First-principles data

DFT (LDA) gives Ga2 Sb1 Se2 Te2 [Cm, monoclinic] (remark: doubtful: it includes the strain energy of another functional's geometry) a ΔH_mix relative to Ga2SbSe4 (I4/m) and Ga2SbTe4 (I4/m) of 11.17 meV per atom.